Computed values

Formula; Space group; Theory; Re(ε) at 633 nm; Imaginary part of the dielectric function at 633 nm
MgAg2Ga2; #12; r2SCAN; -19; 21